When Pt3ZrTeSe7 (P3m1) (uniaxial strain ∥ [11-20]: +3%) is calculated with LDA, the density of states N(E) averaged over approximately EF ± 0.4 eV is 0.304 states/eV per atom.

When SrSc2FeO6 (R-3) is calculated with CHGNet 0.3.0 (machine-learned potential), the elastic stiffness coefficient c44 is 28.74 GPa, the Hill-averaged Poisson ratio is 0.297, the longitudinal sound speed in the polycrystalline material is 6.197 km/s, the transverse acoustic velocity vT in polycrystalline form is 3.332 km/s and the ΘD (elastic) is 465.4 K.

When KAgO2 (Pmmm) (under biaxial strain of -2% in the (001) plane) is calculated with HSE06, the average volume per atom is 15.6 A^3/atom.

When Co3Si2 (R-3m) is calculated with r²SCAN, the density of states N(E) averaged over approximately EF ± 0.2 eV is 0.583 states/eV per atom, the spin polarisation near the Fermi level is -49.63 % and the largest local magnetic moment (spin contribution) is 0.575 Bohr magnetons.